Calculated properties

HSE06 hybrid DFT gives Ge3TeSe2(10-10) surface (#156) (terminated by half a layer of GeTe over GeSe, from the bulk band edges) an ionisation energy of 4.7 eV.